| crystal | space group | system | theory | result |
|---|---|---|---|---|
| ZnB2O4 | I4/m | - | r2SCAN meta-GGA | cell volume per atom 10 Å³/atom |
| LiNbIrAl intermetallic | P4_222 | - | r2SCAN meta-GGA | mean density of states in a window of roughly ±0.4 eV centred on EF 0.451 states/eV per atom; ΔE vs. F-43m order 400.5 meV/atom |
| C10H10I4N2Pt | C2/m | - | r2SCAN+D3(BJ) | calculated electronic band gap 0.6 eV |
| LaSeCl | Pmmn | same cell size and shape as YSeCl | HSE06+D3 | calculated electronic band gap 2.8 eV |